Calculations on Ta3Pd(100) in Cmmm (t_film = 6.9 Å) with r2SCAN+SOC yield a γ_surf of 2.79 J/m2.